compound; symmetry; system; method; remark; result
the gas-phase dissociative electron attachment e⁻ + Ir(acac)(C2H4) → Ir(C2H4)⁻ + acac; -; acac: acetylacetonato; PBE0-D3(BJ)//ωB97X-D3(BJ); "not checked against measurements; a ground state's spin is unsure"; Eth (thermochemical, 0 K) 3.05 eV
amorphous mixed oxide of indium, gallium and zinc in the atomic proportions 3:2:1; -; In atom (bonded to 6 O at 2.05 to 2.39 Å), quenched, defect-free, sample ID 1; DFT-r2SCAN; "such values missed their lab check, which had only other elements; a learned potential made the glass"; "¹¹⁵In quadrupolar coupling constant C_Q -220 MHz; quadrupolar asymmetry parameter ηQ 0.39"
reaction Co(iPr-amd)2* + H* → Co(iPr-amd)* + HiPr-amd* on Si-terminated CoSi2(111); -; HiPr-amd: N,N'-diisopropylacetamidine, iPr-amd: N,N'-diisopropylacetamidinate; harmonic transition-state theory on rev-vdW-DF2; "this method missed its lab check on barriers; the path may rise further; the barrier may be far too high, as the path may not begin at the reactant's lowest pose; only an estimate, as no saddle converged"; "log10 of the forward rate constant in site⁻¹ s⁻¹ at 200 °C and unit coverages 0.3; log10 of the forward rate constant in site⁻¹ s⁻¹ at 300 °C and unit coverages 2.8; log10 of the forward rate constant in site⁻¹ s⁻¹ at 400 °C and unit coverages 4.5; lg(k_rev/s⁻¹) at 300 °C, site-normalised, unit coverages -19.1"
1,3-dimethylimidazol-2-ylidene adsorbed on Si(100)-(2×1), with one H on each dimer atom; -; intact molecule, surface coverage 0.85 nm^-2; r²SCAN+rVV10; -; shortest nonbonded distance from C of the adsorbed species to Si of the substrate surface 3.50 Å
GaMe3 adsorbed on bare Pt(111); -; coverage 0.94 per nm², reacted: split into GaCH3 (on Pt) and 2 × CH3 (on Pt), 2 Ga-C bonds opened; vdW-DF2; the same calculation in r2SCAN+rVV10 missed its lab check; ΔE_ads, reactive, from the gas phase (exothermic < 0) -2.79 eV
wurtzite AlN; P6₃mc, #186; substitutional Sb impurity at the N site, ground-state configuration in each charge state; DFT-HSE06; not checked against measurements; "formation energy change ΔE_form of the defect in charge state 0 for a -1.5% hydrostatic change in cell volume 481 meV; formation energy change ΔE_form of the defect in charge state 0 for a +1.5% hydrostatic change in cell volume -471 meV; formation enthalpy change of the defect in charge state 0 with -2% equibiaxial strain in the (001) plane 969 meV; formation enthalpy change of the defect in charge state 0 with +2% equibiaxial strain in the (001) plane -967 meV; strain-induced shift in formation energy for the lowest-energy defect orientation, uniaxial stress along [100], -1% strain, q = 0 169 meV; strain-induced shift in formation energy for the lowest-energy defect orientation, uniaxial stress along [100], +1% strain, q = 0 -175 meV"
AgLi₂Sn; F-43m, #216; (001) single crystal, transport along [110], fully diffuse surface scattering (p = 0); r²SCAN + a Boltzmann size-effect model; "not checked against measurements; its bulk resistivity comes from a calculation that missed its lab check"; "film resistivity ρ at t = 5 nm, T = 295 K 19.8 μΩ cm; film resistivity ρ at t = 10 nm, T = 295 K 14.9 μΩ cm; film resistivity ρ at t = 20 nm, T = 295 K 12.0 μΩ cm"
H-terminated Si(001)-(2×1); -; "reaction Ge2H6(g) + H* → GeH3* + GeH4(g) (exchange with a surface group; the molecule's Ge atom gives one of its own H atoms to the leaving group, and takes the surface's) at a surface Ge atom next to Si, 2.36 nm² surface cell"; r²SCAN+rVV10; not checked against measurements; "ΔE‡ (from the adsorbed state) 1.61 eV; transition state energy with respect to the isolated reactants 1.27 eV; Eb,rev referenced to the adsorbed products 1.74 eV; energetic span δE, max(Ej − Ei) with state j after state i, desorption included 1.61 eV"
aqueous-phase reaction of H₃PO₄ with Si(OH)₃(OSiF₃) to form SiF₃(OP(O)(OH)₂) and Si(OH)₄; -; purely implicit solvation in pure water, undissociated molecules at 1 M; PBE0-D3(BJ)/SMD//B3LYP-D4; checked against only a few measurements; Gibbs free energy of reaction at 25 °C 23.8 kJ mol⁻¹
CH₂F₂_ads on rhodium (111); -; -; RPBE//rev-vdW-DF2; the same calculation in rev-vdW-DF2 missed its lab check; "chemisorption or physisorption energy (negative if bound) 0.13 eV; ΔE_form with HF, CH₄ and H₂ gases as the energy reference 2.04 eV"
the gas-phase dissociative electron attachment e⁻ + TaH2Cl2 → TaH2Cl⁻ + Cl; -; -; ωB97M-V//ωB97X-D3(BJ); "not checked against measurements; a ground state's spin is unsure"; Eth (thermochemical, 0 K) 4.00 eV
CH2C(CH2)OH adsorbed on Ni(111); -; -; rev-vdW-DF2; -; "shortest C-Ni distance (adsorbate C, surface Ni) 1.98 Å; longest carbon-hydrogen bond length in the adsorbate 1.13 Å; longest C-C bond length in the adsorbate 1.46 Å; intramolecular C–O bond length of the adsorbed species 1.36 Å; intramolecular O–H bond length of the adsorbed species 0.98 Å"
interstitial C at the coincidence interface of tetragonal MoSi2(110) with Si-terminated 3C-SiC(111); -; one solute atom per 0.71 nm², matched at 4:9 surface cells, rotated by 0.1°, SiC strained by -2% and -2.3%; DFT-r2SCAN; "this method missed its lab check; an idealized interface, with no sites tried inside the SiC; includes a transfer of charge that parted faces wouldn't have"; "free-surface minus interface segregation energy per solute atom (Rice-Wang, negative = embrittling), with the solute on the SiC fracture surface 0.45 eV; change in Griffith work of interfacial separation due to the solute, per unit area, solute on the SiC free surface after cleavage 0.10 J/m^2"
hydroxylated (-111) surface of monoclinic HfO₂ with 2.3 terminal OH/nm² and 2.3 bridging OH/nm²; -; "band of the torsion of OH bonded to Hf (mixed with the Hf-O stretch of OH bonded to Hf; one mode per cell) at the reacting site before the step OH* + EtSH → SEt* + H2O, cell area 1.3 nm²"; r²SCAN+rVV10; such values missed their lab check in r2SCAN+rVV10; band position (harmonic approximation) 534 1/cm
H-terminated Si(001)-(2×1); -; neutral P atom on Si's site, 2.36 nm² surface cell; HSE06-D3(BJ)//r²SCAN+rVV10; "r2SCAN+rVV10 missed its lab check; its electronic state is in doubt"; "segregation energy from layer 9 to layer 6, negative if favorable 0.01 eV; segregation energy from the ninth atomic layer to the top atomic layer, with that site's H gone to the gas as ½ H2 (negative if favourable) -0.79 eV"
Bi adatom on freestanding monolayer 1T-SnS₂; -; -; DFT-HSE06; "depends on the cell's size; such values missed their lab check"; "(0/1-) level relative to the valence band maximum 2.57 eV; (0/1-) level's depth below the conduction band minimum -0.04 eV; absolute (0/-1) transition level (vacuum level = 0) -4.88 eV"
Sc-O hydrolysis step in acidic wet etching of Sc₂O₃ (modeled by the Sc(OH)₂(H₂O)-OSc(OH)₂(H₂O) cluster) with aqueous H₃O⁺; -; hydrolysis reaction, 3 additional explicit waters, etchant concentration 1 mol/L; r²SCAN-D4/SMD//B3LYP-D4; "this method missed its lab check; the change with temperature is unreliable; the metal has fewer neighbors than in many solids, so may react far more easily than its film; the metal may hold too few waters; ωB97M-V's barriers on metals are below measured ones; forms with a further bridge, which can be much lower, were left out"; "decadic logarithm of the Eyring–Polanyi rate per bond in s⁻¹ at 80 °C with etchant at 1 mol dm⁻³ 4.4; decadic logarithm of the Eyring–Polanyi rate per bond in s⁻¹ at 160 °C with etchant at 1 mol dm⁻³ 5.5"
NZr; Fm-3m, #225; titanium impurity atoms dissolved, chemical-potential range limited by precipitation of the pure elements or by vacancies forming spontaneously, without other compounds as competing phases; DFT-r2SCAN; this method missed its lab check; "activation energy for Zr-vacancy-mediated diffusion at equilibrium under Zr-rich conditions, referenced to the most stable site 6.05 eV; equilibrium Ea for Zr-vacancy-assisted diffusion from the ground-state site, N-rich 3.84 eV"
AlMe2Cl adsorbed on a free monolayer of h-BN; -; coverage 0.74 per nm², intact; HSE06-D3//r²SCAN+rVV10; "not checked against measurements; counts from the monomer, though the vapour can be largely dimers"; E_slab+ads − E_slab − E_ads,free -0.62 eV
amorphous SiO₂ surface with an OH density of 4.1 nm⁻²; -; "reaction O-H* + HfCp2Me2 → O-Hf(C5H5)2Me* + CH4 (HfCp2Me2 = bis(cyclopentadienyl)dimethylhafnium) at a full inhibitor layer of bis(dimethylamino)dimethylsilane (bound by SiMe2(NMe2)2 + H* → SiC4H12N* + C2H7N; 2.1 per nm²), less one molecule per cell,, 1.45 nm² slab cell, gas phase at 10 Pa"; transition-state theory on HSE06-D3(BJ)//r²SCAN+rVV10; "not checked against measurements; one patch of a glass that a learned potential made; the reference layer relaxed to a lower form; the slab has a lower form; with estimated vibrations"; "log10 of the net turnover frequency in s⁻¹ at 150 °C, neglecting competing reactions -1.0; log10 of the net turnover frequency in s⁻¹ at 250 °C, neglecting competing reactions -1.1; log10 of the net turnover frequency in s⁻¹ at 350 °C, neglecting competing reactions -1.2"
solution-phase equilibrium [MoO(O₂)₂(OH)]⁻ ⇄ [MoO₂(O₂)₂]²⁻ + H⁺ (solvent: water); -; ligand, in any protonation state: peroxide; PBE0-D3(BJ)/SMD//B3LYP-D4 with no outer waters and a literature proton hydration energy; "the same calculation in ωB97M-V/SMD missed its lab check; the method's mean absolute error on like measurements is 4.1 log units"; acidity constant pK_a at 25 °C 13.5
antipolar orthorhombic (Pbca) Hf0.5Zr0.5O2 with La on 6.25% of the cation sites and compensating vacancies on 1.56% of the O sites; -; clamped to the polar phase's (111) plane at -1% biaxial strain, in its own lowest orientation, one quasi-random Hf15Zr15La2O63 cell; DFT-r2SCAN; not checked against measurements; "shortest lattice parameter of the pseudocubic cell 5.037 Å; intermediate pseudocubic lattice constant 5.102 Å; length of the longest pseudocubic cell edge 5.265 Å"
SiH3(NEt2) adsorbed on Ir(111), with a quarter layer of O in fcc hollows (2×2); -; intact molecule, surface coverage 0.98 nm^-2; vdW-DF2; "not checked against measurements; at best metastable, as a reacted form is lower in r2SCAN+rVV10"; E_slab+ads − E_slab − E_ads,free -0.75 eV
V_O defect in the interface region of a-HfO₂ on a-InGa₃Zn₂O₈; -; 1.0 Å into the amorphous HfO2 from interface 1, total charge +2, reaction: H in the O vacancy + H on a nearby anion → the vacancy + H2; DFT-HSE06; "one path at one site in one model; the H2 is bound to the site; the end is hardly a minimum; not checked against measurements"; backward barrier 0.03 eV
the aqueous cleavage of the Si-N bond of Si(NH2)2-NH in the ring Si(NH2)2NH(SiH2NH) (a cluster model of silicon nitride) by H3PO4; -; 3 further explicit waters, etchant at 1 mol/L, an alternative to the lowest path found, direct path with no adduct; ωB97M-V/SMD//B3LYP-D4; "this method missed its lab check; rough, as a constrained structure stands in for a saddle; ωB97M-V's Si-N barriers are far below those from measured etch rates"; maximum Gibbs energy rise from the reactants or any minimum to a later transition state at 25 °C 14.0 kJ mol⁻¹
gaseous carbon dioxide (CO2); -; "O atom (bonded to C; one of 2 alike), single molecule in vacuum"; r²SCAN on r²SCAN+rVV10 geometries; -; "initial-state Bader charge of O (no core hole) -1.12 e; q_Bader(O) with the core hole (hole charge included) -0.56 e"
amorphous SiO₂ (OH/Si = 1/6, modeled as Si₃₆O₇₅H₆); -; reaction Si-O + HCl → Si-Cl + H-O of one molecule with one Si-O bond, unreacted molecule beside one Si–O bond (1.64 Å, chosen for a low saddle-point energy), Si under attack 4-fold coordinated by O, leaving O 2-fold by Si at 125° to the bond; r²SCAN+rVV10; the glass is a bond-switching model; "Si–O distance (attacked atom to leaving atom) 1.64 Å; distance of the molecule's chlorine atom from the attacked silicon atom 3.57 Å; distance between the Cl of the molecule and the transferred H 1.29 Å; O(leaving)–H(transferred) distance 4.00 Å"
1.0×10²¹ cm⁻³ Ge-doped SiC (polytype 4H, P63mc, C-site dopant fraction 2.08%); -; ordered array of neutral impurities on quasi-cubic (k) sites, 4 nearest-neighbor Si, pure host's r2SCAN lattice, local symmetry 3m, spin-orbit coupling neglected; HSE06 on r²SCAN geometries; "not checked against measurements; another form is close in energy, and other methods may prefer it"; host-band free-carrier density normalised to the dopant density 0.00
AsGa; F-43m, #216; compression ∥ [110], all other σij = 0; DFT-r2SCAN; past the first instability in r2SCAN; "true stress in compression at 16% strain 26.2 GPa; true stress in compression at 16.6% strain 26.5 GPa; true stress in compression at 18% strain 25.9 GPa"
diamond (C); -; Be substitutional, ground-state configuration in each charge state; DFT-HSE06; -; "formation enthalpy change ΔHf of the defect (q = -2, EF = E_VBM) at -1.5% hydrostatic volumetric strain 178 meV; formation enthalpy change ΔHf of the defect (q = -2, EF = E_VBM) at +1.5% hydrostatic volumetric strain -179 meV; formation energy shift for q = -2 at EF = EV under -2% in-plane biaxial strain on (001), energetically preferred orientation 117 meV; formation energy shift for q = -2 at EF = EV under +2% in-plane biaxial strain on (001), energetically preferred orientation -936 meV; formation energy at -1% strain under [110] uniaxial stress relative to the unstrained crystal, charge state -2, energetically most favourable orientation, Fermi level at the valence band maximum -3 meV; formation energy at +1% strain under [110] uniaxial stress relative to the unstrained crystal, charge state -2, energetically most favourable orientation, Fermi level at the valence band maximum -230 meV"
heavily doped InAs (F-43m) with 3.12% substitution of As by Ge ([Ge] = 5.6×10²⁰ cm⁻³); -; ordered doping with neutral centers, lattice parameters constrained to undoped r2SCAN+rVV10 values, excluding spin-orbit coupling; DFT-r2SCAN; not checked against measurements; "VBM energy of the doped crystal relative to the pristine VBM, after alignment at the host cores 0.109 eV; unfolded weight at the valence band edge Ev 94 %; germanium character of the valence band edge 6.3 %; dopant-induced CB edge shift (host-core reference) 0.078 eV; unfolded spectral weight of the conduction band minimum 99 %; proportion of the CBM wavefunction residing on Ge 1.4 %"
hydroxylated anatase TiO₂(001) with a terminal OH coverage of 4.7 per nm², in which 1.6 OH per nm² have been replaced by F; -; reaction OH(surface) + 1/2 F2(g) → F(surface) + 1/2 O2(g) + 1/2 H2(g), 1.28 nm² surface cell; rev-vdW-DF2//r²SCAN+rVV10; "not checked against measurements; a rebuilt layer, which a real surface needn't reach"; average ΔE of reaction over the coverage range from zero to the present coverage -0.70 eV